Simulation summary

crystal	symmetry	case	theory	volume [Å³/atom]
CaCu2TiS4	I222	at 3 gigapascals	GGA-PBEsol	17.7